Relaxed structures from a DFT study of these cases:
- a Si vacancy with added 3 H near the interface of pseudomorphic Si0.5Ge0.5 on Si(001)
- a Si vacancy near the interface of pseudomorphic Si0.5Ge0.5 on Si(001)

They can include metastable forms and reference structures, such as a clean host or a free molecule. Learned potentials proposed many of the starting structures, and made any amorphous part.

A periodic cell (Ge60H3Si179, charge -1), relaxed in r2SCAN:
242
Lattice="12.174 0 0 0 12.174 0 0 0 33.1968" pbc="T T T"
Ge 7.908 0.594 0.702
Si 11.589 1.817 0.687
Si 3.044 3.022 0.742
Si 6.674 4.264 0.685
Ge 10.344 5.471 0.679
Ge 1.832 6.67 0.727
Si 5.464 7.964 0.7
Ge 9.115 9.161 0.713
Ge 0.626 10.309 0.713
Si 4.267 11.571 0.736
Ge 0.024 0.02 2.122
Si 3.652 1.207 2.121
Ge 7.251 2.451 2.118
Ge 10.995 3.627 2.109
Si 2.413 4.816 2.121
Ge 6.074 6.109 2.063
Ge 9.784 7.316 2.138
Si 1.226 8.495 2.135
Si 4.892 9.762 2.106
Si 8.479 10.96 2.135
Si 1.862 0.613 3.522
Si 5.444 1.791 3.525
Ge 9.127 3.04 3.528
Si 0.625 4.257 3.528
Ge 4.229 5.476 3.507
Ge 7.898 6.728 3.534
Si 11.633 7.878 3.526
Ge 3.056 9.148 3.516
Si 6.681 10.362 3.518
Ge 10.317 11.555 3.515
Ge 1.223 2.427 4.947
Ge 4.861 3.619 4.947
Si 0.022 6.064 4.895
Si 3.647 7.305 4.907
Si 7.285 8.562 4.902
Ge 10.991 9.7 4.911
Si 2.465 11.003 4.91
Si 6.079 12.171 4.906
Ge 9.723 1.21 4.996
Ge 8.496 4.871 4.968
Si 7.849 0.615 6.331
Ge 1.843 6.66 6.315
Ge 5.473 7.903 6.294
Ge 9.12 9.089 6.326
Ge 0.643 10.417 6.335
Si 4.265 11.595 6.282
Si 11.575 1.814 6.376
Si 3.036 3.055 6.366
Si 6.686 4.218 6.355
Ge 10.392 5.476 6.351
Ge 3.657 1.215 7.745
Si 7.262 2.414 7.718
Si 10.99 3.625 7.726
Si 2.463 4.849 7.747
Ge 1.205 8.524 7.737
Ge 4.852 9.777 7.703
Ge 8.548 10.987 7.725
Si 0.006 0.036 7.783
Ge 6.084 6.05 7.752
Si 9.72 7.278 7.758
Si 5.484 1.862 9.145
Ge 9.127 3.015 9.077
Si 4.248 5.44 9.147
Si 7.922 6.692 9.123
Si 10.379 11.548 9.14
Si 1.819 0.616 9.156
Ge 0.629 4.238 9.155
Ge 11.527 7.903 9.177
Ge 3.036 9.151 9.179
Ge 6.7 10.367 9.151
Ge 9.735 1.182 10.547
Si 4.836 3.638 10.534
Ge 8.516 4.869 10.515
Si 10.917 9.752 10.55
Si 2.405 10.998 10.534
Ge 6.107 0.06 10.575
Si 1.264 2.411 10.565
Si 0.037 6.078 10.556
Ge 3.667 7.26 10.574
Ge 7.315 8.496 10.563
Si 3.051 3.039 11.949
Ge 10.374 5.494 11.937
Ge 0.587 10.364 11.93
Si 7.935 0.618 12.005
Ge 11.602 1.807 11.962
Ge 6.669 4.219 11.951
Si 1.829 6.633 11.955
Si 5.493 7.881 11.965
Si 9.127 9.182 11.954
Ge 4.216 11.6 11.951
Si 2.43 4.836 13.348
Ge 1.23 8.48 13.323
Ge 4.889 9.723 13.336
Si 3.65 1.256 13.352
Si 7.333 2.422 13.375
Ge 10.961 3.658 13.398
Ge 6.061 6.075 13.406
Ge 9.694 7.339 13.359
Si 8.561 10.979 13.351
Si 12.157 12.155 13.377
Ge 1.824 0.615 14.734
Si 10.358 11.558 14.75
Ge 5.484 1.828 14.777
Si 9.105 3.072 14.766
Si 0.636 4.271 14.756
Si 4.21 5.43 14.771
Si 7.909 6.665 14.787
Ge 11.56 7.936 14.781
Ge 3.065 9.075 14.787
Ge 6.737 10.374 14.763
Ge 9.734 1.232 16.143
Ge 1.224 2.465 16.187
Si 4.871 3.669 16.178
Si 8.514 4.864 16.165
Ge 0.002 6.063 16.191
Si 3.64 7.22 16.163
Ge 7.313 8.494 16.191
Si 10.964 9.773 16.157
Ge 2.444 10.955 16.192
Si 6.093 12.173 16.19
Si 7.903 0.618 17.546
Si 6.694 4.276 17.546
Si 5.431 7.849 17.526
Si 9.189 9.12 17.536
Si 11.56 1.832 17.573
Si 3.08 3.056 17.57
Si 10.313 5.461 17.567
Si 1.84 6.692 17.577
Si 0.584 10.351 17.565
Si 4.289 11.574 17.567
Si 4.751 9.661 18.839
Si 8.65 10.985 18.836
Si 0.024 0.014 18.929
Si 3.678 1.227 18.93
Si 7.308 2.445 18.912
Si 10.943 3.648 18.931
Si 2.445 4.869 18.938
Si 6.1 6.09 18.939
Si 9.711 7.29 18.933
Si 1.177 8.512 18.924
H 7.585 10.494 19.735
H 5.906 9.821 19.757
Si 1.846 0.622 20.282
Si 5.479 1.881 20.292
Si 9.125 3.038 20.294
Si 0.605 4.263 20.282
Si 4.261 5.506 20.294
Si 7.886 6.754 20.338
Si 11.539 7.897 20.283
Si 2.991 9.122 20.281
Si 10.389 11.568 20.289
H 6.419 11.12 20.939
Si 7.256 8.668 21.543
Si 9.733 1.209 21.643
Si 1.216 2.44 21.645
Si 8.516 4.884 21.623
Si 0 6.086 21.65
Si 2.43 10.963 21.644
Si 6.043 0.128 21.737
Si 4.866 3.691 21.655
Si 3.669 7.329 21.658
Si 10.93 9.72 21.654
Si 7.922 0.626 23.04
Si 11.559 1.827 23.003
Si 3.041 3.053 23.007
Si 6.704 4.281 23.011
Si 10.338 5.484 23.003
Si 1.835 6.701 23.001
Si 5.548 7.924 22.966
Si 9.07 9.088 22.969
Si 0.595 10.342 22.997
Si 4.234 11.579 23.036
Si 4.88 9.723 24.345
Si 8.522 10.93 24.348
Si 3.629 1.229 24.384
Si 7.313 2.457 24.38
Si 10.953 3.659 24.362
Si 2.434 4.877 24.37
Si 6.071 6.106 24.364
Si 9.747 7.32 24.363
Si 1.217 8.523 24.366
Si 12.165 12.17 24.363
Si 1.808 0.615 25.735
Si 5.477 1.829 25.725
Si 9.136 3.054 25.739
Si 0.605 4.267 25.726
Si 4.264 5.469 25.731
Si 7.915 6.697 25.714
Si 11.569 7.907 25.732
Si 3.053 9.129 25.712
Si 6.693 10.347 25.714
Si 10.335 11.557 25.718
Si 9.738 1.213 27.085
Si 1.208 2.443 27.092
Si 4.865 3.646 27.094
Si 8.522 4.88 27.091
Si 0.006 6.09 27.096
Si 3.649 7.301 27.079
Si 7.304 8.521 27.077
Si 10.957 9.738 27.085
Si 2.436 10.954 27.075
Si 6.085 12.171 27.077
Si 7.906 0.608 28.442
Si 11.561 1.827 28.45
Si 6.696 4.256 28.448
Si 5.477 7.906 28.435
Si 9.125 9.132 28.444
Si 0.612 10.35 28.439
Si 4.258 11.565 28.438
Si 3.041 3.04 28.451
Si 10.349 5.482 28.451
Si 1.833 6.696 28.453
Si 0.012 0.001 29.805
Si 3.647 1.212 29.807
Si 7.299 2.427 29.811
Si 10.956 3.652 29.811
Si 2.443 4.871 29.811
Si 6.08 6.082 29.803
Si 9.731 7.306 29.807
Si 1.219 8.529 29.804
Si 4.868 9.732 29.79
Si 8.518 10.96 29.806
Si 1.835 0.601 31.181
Si 5.465 1.825 31.173
Si 9.129 3.036 31.167
Si 0.62 4.253 31.165
Si 4.263 5.477 31.18
Si 7.899 6.695 31.165
Si 11.561 7.919 31.155
Si 3.05 9.132 31.163
Si 6.684 10.347 31.157
Si 10.355 11.571 31.155
Si 9.767 1.219 32.527
Si 1.236 2.433 32.541
Si 4.848 3.645 32.547
Si 8.485 4.854 32.513
Si 0.006 6.09 32.495
Si 3.669 7.317 32.529
Si 7.278 8.522 32.52
Si 10.955 9.746 32.507
Si 2.472 10.954 32.538
Si 6.056 12.162 32.521

A periodic cell (Ge60H3Si179, net moment 1 μB), relaxed in r2SCAN:
242
Lattice="12.174 0 0 0 12.174 0 0 0 33.1968" pbc="T T T"
Ge 7.906 0.599 0.704
Si 11.587 1.822 0.689
Si 3.042 3.026 0.743
Si 6.671 4.27 0.686
Ge 10.342 5.475 0.682
Ge 1.831 6.675 0.73
Si 5.463 7.968 0.702
Ge 9.114 9.166 0.715
Ge 0.625 10.315 0.715
Si 4.265 11.576 0.738
Ge 0.022 0.024 2.123
Si 3.651 1.211 2.122
Ge 7.248 2.456 2.119
Ge 10.994 3.631 2.111
Si 2.412 4.82 2.123
Ge 6.072 6.113 2.065
Ge 9.783 7.32 2.14
Si 1.226 8.5 2.135
Si 4.89 9.766 2.107
Si 8.478 10.965 2.137
Si 1.861 0.616 3.522
Si 5.443 1.793 3.525
Ge 9.125 3.043 3.528
Si 0.624 4.259 3.528
Ge 4.228 5.477 3.508
Ge 7.897 6.73 3.534
Si 11.633 7.881 3.526
Ge 3.055 9.15 3.517
Si 6.68 10.364 3.518
Ge 10.316 11.557 3.515
Si 6.079 -0.001 4.905
Ge 1.222 2.428 4.947
Ge 4.861 3.62 4.947
Si 0.022 6.066 4.894
Si 3.646 7.306 4.907
Si 7.284 8.563 4.902
Ge 10.99 9.701 4.911
Si 2.464 11.004 4.91
Ge 9.723 1.212 4.995
Ge 8.496 4.873 4.968
Si 7.849 0.615 6.329
Ge 10.393 5.476 6.349
Ge 1.844 6.659 6.314
Ge 5.473 7.902 6.292
Ge 9.12 9.089 6.324
Ge 0.643 10.416 6.334
Si 4.265 11.595 6.28
Si 11.575 1.814 6.374
Si 3.036 3.055 6.365
Si 6.686 4.218 6.354
Ge 3.657 1.214 7.742
Si 7.263 2.412 7.716
Si 10.991 3.624 7.724
Si 2.464 4.848 7.745
Ge 6.085 6.049 7.75
Ge 1.204 8.522 7.735
Ge 4.852 9.776 7.699
Ge 8.549 10.986 7.722
Si 0.006 0.035 7.78
Si 9.72 7.277 7.756
Si 5.485 1.86 9.141
Ge 9.13 3.012 9.074
Si 4.25 5.437 9.144
Si 7.923 6.689 9.12
Ge 6.7 10.364 9.146
Si 10.38 11.545 9.136
Si 1.82 0.614 9.152
Ge 0.63 4.235 9.152
Ge 11.528 7.899 9.175
Ge 3.037 9.149 9.174
Ge 9.738 1.179 10.544
Si 4.837 3.635 10.53
Ge 8.517 4.864 10.511
Si 10.917 9.749 10.545
Si 2.406 10.995 10.528
Ge 6.109 0.057 10.569
Si 1.266 2.409 10.56
Si 0.037 6.073 10.553
Ge 3.668 7.258 10.568
Ge 7.316 8.493 10.558
Si 3.054 3.033 11.945
Ge 6.671 4.212 11.947
Ge 10.375 5.485 11.935
Si 1.831 6.628 11.948
Si 9.128 9.177 11.948
Ge 0.588 10.361 11.923
Ge 4.218 11.596 11.943
Si 7.936 0.614 11.999
Ge 11.606 1.801 11.958
Si 5.495 7.876 11.958
Si 3.652 1.248 13.346
Si 2.432 4.831 13.339
Ge 1.231 8.477 13.312
Ge 4.89 9.719 13.327
Si 8.563 10.975 13.345
Si 7.335 2.415 13.37
Ge 10.962 3.648 13.397
Ge 6.062 6.069 13.398
Ge 9.695 7.333 13.351
Si 12.163 12.149 13.373
Ge 1.831 0.607 14.732
Si 0.641 4.264 14.747
Si 10.361 11.554 14.741
Ge 5.486 1.817 14.771
Si 9.105 3.058 14.765
Si 4.211 5.423 14.762
Si 7.91 6.658 14.778
Ge 11.562 7.931 14.769
Ge 3.065 9.07 14.775
Ge 6.738 10.369 14.753
Ge 9.734 1.217 16.146
Si 3.636 7.215 16.149
Si 10.972 9.77 16.143
Ge 1.228 2.459 16.18
Si 4.868 3.659 16.166
Si 8.515 4.857 16.156
Ge 0.009 6.058 16.177
Ge 7.315 8.488 16.177
Ge 2.451 10.944 16.189
Si 6.095 12.161 16.187
Si 6.694 4.255 17.53
Si 10.321 5.449 17.548
Si 5.431 7.84 17.506
Si 9.194 9.118 17.516
Si 7.9 0.599 17.552
Si 11.564 1.83 17.564
Si 3.083 3.046 17.565
Si 1.841 6.686 17.568
Si 0.586 10.35 17.556
Si 4.298 11.561 17.57
Si 4.749 9.635 18.84
Si 8.667 10.965 18.844
Si 0.034 0.017 18.918
Si 3.682 1.217 18.927
Si 7.308 2.433 18.909
Si 10.948 3.646 18.922
Si 2.443 4.862 18.928
Si 6.076 6.068 18.909
Si 9.74 7.293 18.9
Si 1.177 8.51 18.91
H 5.905 9.829 19.745
H 7.607 10.476 19.751
Si 1.85 0.623 20.279
Si 5.487 1.853 20.29
Si 9.126 3.041 20.281
Si 0.606 4.261 20.277
Si 4.258 5.484 20.289
Si 7.903 6.701 20.255
Si 11.545 7.896 20.279
Si 2.981 9.12 20.278
Si 10.401 11.587 20.282
H 6.435 11.082 20.996
Si 9.735 1.221 21.645
Si 1.216 2.441 21.642
Si 8.517 4.877 21.63
Si -0.001 6.085 21.644
Si 3.639 7.312 21.638
Si 10.959 9.74 21.633
Si 2.432 10.967 21.642
Si 4.867 3.669 21.654
Si 7.329 8.44 21.703
Si 6.05 0.111 21.763
Si 7.926 0.649 23.047
Si 11.56 1.836 23.004
Si 3.036 3.056 23.009
Si 6.695 4.284 23.006
Si 10.339 5.49 22.999
Si 1.821 6.701 23.007
Si 5.46 7.931 23.001
Si 9.132 9.15 23.001
Si 0.604 10.354 23.003
Si 4.222 11.594 23.046
Si 12.164 0.008 24.366
Si 3.623 1.242 24.393
Si 7.312 2.472 24.39
Si 10.951 3.666 24.365
Si 2.429 4.88 24.371
Si 6.075 6.104 24.369
Si 9.742 7.318 24.366
Si 1.214 8.531 24.366
Si 4.863 9.755 24.37
Si 8.516 10.968 24.373
Si 1.804 0.625 25.742
Si 5.474 1.84 25.729
Si 9.135 3.067 25.744
Si 0.601 4.274 25.729
Si 4.254 5.482 25.732
Si 7.91 6.711 25.722
Si 11.566 7.923 25.733
Si 3.039 9.137 25.727
Si 6.69 10.356 25.729
Si 10.342 11.573 25.732
Si 6.081 0.01 27.085
Si 9.736 1.228 27.094
Si 1.204 2.452 27.097
Si 4.866 3.659 27.095
Si 8.52 4.889 27.096
Si 12.171 6.099 27.095
Si 3.645 7.311 27.087
Si 7.3 8.53 27.089
Si 10.953 9.749 27.093
Si 2.429 10.966 27.084
Si 7.905 0.617 28.448
Si 5.472 7.914 28.443
Si 0.609 10.359 28.448
Si 4.255 11.574 28.444
Si 11.56 1.837 28.457
Si 3.039 3.053 28.451
Si 6.694 4.267 28.453
Si 10.345 5.492 28.457
Si 1.824 6.707 28.454
Si 9.123 9.141 28.452
Si 0.008 0.011 29.811
Si 3.646 1.224 29.808
Si 7.296 2.437 29.815
Si 10.953 3.661 29.816
Si 2.437 4.881 29.812
Si 6.077 6.09 29.809
Si 9.729 7.314 29.814
Si 1.216 8.538 29.81
Si 4.865 9.742 29.796
Si 8.516 10.969 29.812
Si 1.834 0.611 31.182
Si 5.463 1.833 31.176
Si 9.126 3.043 31.17
Si 0.616 4.26 31.169
Si 4.258 5.485 31.182
Si 7.897 6.702 31.17
Si 11.56 7.926 31.16
Si 3.048 9.139 31.168
Si 6.682 10.354 31.161
Si 10.353 11.578 31.161
Si 9.764 1.226 32.53
Si 1.234 2.439 32.543
Si 4.845 3.652 32.549
Si 8.483 4.861 32.517
Si 0.004 6.096 32.5
Si 3.666 7.323 32.533
Si 7.276 8.529 32.523
Si 10.954 9.752 32.511
Si 2.47 10.962 32.54
Si 6.054 12.169 32.524

A periodic cell (Ge60H3Si179, charge +1), relaxed in r2SCAN:
242
Lattice="12.174 0 0 0 12.174 0 0 0 33.1968" pbc="T T T"
Ge 7.91 0.597 0.705
Si 11.591 1.82 0.69
Si 3.045 3.024 0.745
Si 6.676 4.267 0.687
Ge 10.345 5.474 0.682
Ge 1.834 6.673 0.73
Si 5.465 7.966 0.703
Ge 9.118 9.165 0.715
Ge 0.629 10.314 0.715
Si 4.269 11.574 0.74
Ge 0.023 0.022 2.123
Si 3.65 1.208 2.123
Ge 7.248 2.452 2.119
Ge 10.993 3.629 2.11
Si 2.411 4.818 2.122
Ge 6.071 6.109 2.064
Ge 9.782 7.318 2.139
Si 1.225 8.498 2.135
Si 4.89 9.763 2.108
Si 8.478 10.962 2.137
Si 1.859 0.614 3.522
Si 5.441 1.792 3.525
Ge 9.123 3.042 3.527
Si 0.622 4.259 3.527
Ge 4.225 5.477 3.507
Ge 7.894 6.73 3.533
Si 11.63 7.88 3.525
Ge 3.053 9.149 3.516
Si 6.678 10.363 3.518
Ge 10.315 11.558 3.514
Ge 1.217 2.427 4.945
Ge 4.854 3.619 4.946
Si 0.015 6.064 4.892
Si 3.639 7.305 4.906
Si 7.278 8.561 4.901
Ge 10.984 9.7 4.909
Si 2.459 11.002 4.91
Si 6.073 12.171 4.905
Ge 9.718 1.211 4.993
Ge 8.488 4.872 4.966
Si 7.842 0.616 6.327
Ge 10.383 5.476 6.345
Ge 1.835 6.659 6.312
Ge 5.465 7.903 6.29
Ge 9.113 9.089 6.321
Ge 0.635 10.416 6.332
Si 4.258 11.595 6.279
Si 11.568 1.815 6.371
Si 3.028 3.055 6.364
Si 6.676 4.22 6.352
Ge 3.646 1.213 7.741
Si 7.25 2.413 7.712
Si 10.98 3.624 7.72
Si 2.451 4.848 7.744
Ge 6.069 6.05 7.75
Ge 1.191 8.519 7.733
Ge 4.84 9.775 7.698
Ge 8.539 10.986 7.718
Si 12.17 0.035 7.776
Si 9.708 7.276 7.752
Si 5.471 1.862 9.139
Ge 9.115 3.016 9.068
Ge 0.615 4.236 9.149
Si 4.233 5.44 9.144
Si 7.909 6.692 9.115
Ge 6.688 10.367 9.141
Si 10.368 11.547 9.13
Si 1.805 0.615 9.151
Ge 11.513 7.899 9.172
Ge 3.021 9.149 9.171
Ge 9.718 1.181 10.533
Si 4.82 3.636 10.526
Ge 8.501 4.867 10.505
Si 10.902 9.75 10.539
Si 2.39 10.995 10.526
Ge 6.094 0.059 10.564
Si 1.247 2.409 10.557
Si 0.02 6.07 10.552
Ge 3.645 7.261 10.571
Ge 7.299 8.495 10.553
Si 3.033 3.038 11.939
Ge 6.655 4.219 11.938
Ge 10.355 5.485 11.932
Si 9.112 9.18 11.941
Ge 0.567 10.363 11.923
Ge 4.2 11.602 11.939
Si 7.92 0.618 11.993
Ge 11.578 1.806 11.95
Si 1.805 6.63 11.953
Si 5.477 7.879 11.952
Si 3.629 1.254 13.338
Si 2.413 4.831 13.339
Ge 9.68 7.336 13.343
Ge 1.202 8.485 13.321
Ge 4.866 9.721 13.318
Si 8.541 10.976 13.336
Si 7.315 2.421 13.359
Ge 10.942 3.644 13.4
Ge 6.043 6.071 13.391
Si 12.132 12.155 13.364
Ge 1.793 0.622 14.716
Si 0.619 4.267 14.746
Ge 6.716 10.374 14.743
Si 10.329 11.55 14.748
Ge 5.464 1.835 14.755
Si 9.073 3.067 14.766
Si 4.194 5.427 14.756
Si 7.899 6.656 14.762
Ge 11.526 7.935 14.787
Ge 3.044 9.072 14.774
Ge 9.724 1.216 16.148
Si 3.624 7.216 16.144
Ge 1.207 2.463 16.179
Si 4.85 3.666 16.164
Si 8.502 4.867 16.156
Ge 0 6.062 16.178
Ge 7.285 8.483 16.152
Si 10.938 9.785 16.172
Ge 2.403 10.958 16.157
Si 6.052 12.17 16.157
Si 6.679 4.274 17.523
Si 10.317 5.449 17.544
Si 5.421 7.843 17.499
Si 4.238 11.59 17.526
Si 7.828 0.624 17.558
Si 11.54 1.832 17.577
Si 3.063 3.057 17.564
Si 1.837 6.691 17.567
Si 9.123 9.087 17.555
Si 0.566 10.346 17.567
Si 8.736 11.031 18.748
Si 4.782 9.694 18.77
Si 12.168 0.007 18.918
Si 3.652 1.227 18.92
Si 7.285 2.466 18.92
Si 10.942 3.653 18.931
Si 2.441 4.872 18.93
Si 6.083 6.083 18.916
Si 9.76 7.277 18.924
Si 1.222 8.523 18.914
H 6.039 10.051 19.471
Si 1.824 0.622 20.288
Si 5.453 1.902 20.291
Si 9.127 3.029 20.286
Si 0.609 4.263 20.28
Si 4.26 5.505 20.288
Si 7.935 6.643 20.275
Si 11.583 7.897 20.282
Si 3.05 9.152 20.273
Si 10.344 11.561 20.337
H 7.19 9.56 20.808
H 6.552 11.275 20.783
Si 1.221 2.446 21.648
Si 3.667 7.333 21.636
Si 2.453 10.974 21.638
Si 6.089 0.159 21.709
Si 9.737 1.23 21.667
Si 4.861 3.704 21.662
Si 8.538 4.843 21.654
Si 0.017 6.083 21.652
Si 7.411 8.409 21.714
Si 10.978 9.712 21.656
Si 11.577 1.832 23.013
Si 3.046 3.057 23.012
Si 6.705 4.272 23.019
Si 10.364 5.477 23.012
Si 1.846 6.708 23.005
Si 5.495 7.928 23.002
Si 0.631 10.354 23.004
Si 4.272 11.583 23.006
Si 7.934 0.645 23.058
Si 9.185 9.108 23.061
Si 0.009 0.003 24.369
Si 3.66 1.23 24.371
Si 7.322 2.465 24.404
Si 10.97 3.657 24.378
Si 2.446 4.883 24.373
Si 6.101 6.102 24.373
Si 9.779 7.287 24.407
Si 1.233 8.528 24.368
Si 4.893 9.755 24.36
Si 8.533 10.957 24.378
Si 1.834 0.619 25.729
Si 5.485 1.835 25.736
Si 0.622 4.273 25.735
Si 4.274 5.484 25.731
Si 7.928 6.699 25.741
Si 3.062 9.14 25.72
Si 6.707 10.352 25.736
Si 10.359 11.57 25.735
Si 9.15 3.061 25.753
Si 11.597 7.914 25.753
Si 6.095 0.006 27.091
Si 9.751 1.222 27.099
Si 1.228 2.445 27.091
Si 4.88 3.659 27.096
Si 8.534 4.879 27.11
Si 0.02 6.09 27.11
Si 3.662 7.312 27.084
Si 7.314 8.525 27.096
Si 10.967 9.745 27.098
Si 2.447 10.964 27.082
Si 5.484 7.911 28.447
Si 0.624 10.358 28.447
Si 4.268 11.57 28.448
Si 7.918 0.613 28.452
Si 11.58 1.833 28.454
Si 3.054 3.051 28.453
Si 6.704 4.26 28.46
Si 10.36 5.487 28.464
Si 1.845 6.705 28.46
Si 9.137 9.137 28.457
Si 0.021 0.008 29.812
Si 3.657 1.221 29.809
Si 7.306 2.43 29.82
Si 10.967 3.655 29.818
Si 2.45 4.877 29.816
Si 6.086 6.086 29.812
Si 9.739 7.31 29.818
Si 1.227 8.536 29.811
Si 4.874 9.738 29.799
Si 8.525 10.965 29.815
Si 1.844 0.609 31.183
Si 5.471 1.829 31.18
Si 9.137 3.039 31.171
Si 0.627 4.258 31.171
Si 4.268 5.481 31.187
Si 7.905 6.699 31.172
Si 11.569 7.924 31.162
Si 3.056 9.137 31.17
Si 6.69 10.351 31.164
Si 10.363 11.576 31.161
Si 9.77 1.222 32.531
Si 1.24 2.437 32.545
Si 8.489 4.856 32.517
Si 0.009 6.094 32.5
Si 3.671 7.32 32.535
Si 7.281 8.525 32.525
Si 10.959 9.75 32.512
Si 2.476 10.96 32.541
Si 6.059 12.165 32.527
Si 4.851 3.647 32.551
